DFT results

Task: estimate the rev-vdW-DF2 result for InGaAl3Sb5 (space group Cm).
Answer: effective mass of electrons 0.03 m_e

Task: estimate the DFT-PBE result for Hf5GeN8 (space group R-3m).
Answer: effective mass of electrons 0.25 m_e

Task: estimate the AM05 result for PbGeO4 (space group Pmn21).
Answer: effective mass of electrons 0.92 m_e

Q: What does DFT (LDA) give for In2AlGaS6 (space group P1)?
A: The effective mass of electrons is 0.24 m_e.

Q: What does DFT-r2SCAN give for YInAl4N6 (space group Cm)?
A: The effective mass of electrons is 0.31 m_e.

Q: What does DFT-PBE give for YScInN3 (space group Amm2)?
A: The effective mass of electrons is 0.31 m_e.

Q: What does rev-vdW-DF2 give for a sheet of PbSnS2 (space group P21/m) (3 layers) (remark: doubtful: the cells may differ in a second way, such as a distortion that only some of them made, so their differences needn't come from the stated change)?
A: The effective mass of electrons is 0.24 m_e.

Task: estimate the DFT (LDA) result for WMoSe2Te2 (space group Pm) (remark: doubtful).
Answer: effective mass of electrons 0.55 m_e